Simulation summary

Formula & System & Theory & Remark & E_vac − EF [eV] \\
\hline
ordered SnSe0.75S0.25Te & two-dimensional structure & HSE03 & doubtful: the step to a band edge, which was taken from another method's bands, may not hold here & 5.66 \\